Calculated properties

Within DFT (LDA), the (110) surface of Sc3Zr (space group P4/mmm) (6.8 Å film) is found to have a density of states within about 0.2 eV of the Fermi level of 2.177 states/eV per atom.
A (101)-oriented film of CoFe<sub>4</sub>Si (~11 Å thick, indexed on the ordered crystal's axes) was studied in AM05, where its density of states within about 0.2 eV of the Fermi level equals 0.736 states/eV per atom, its spin polarisation near the Fermi level equals -25.06 % and its largest spin moment on one atom equals 3.078 μB.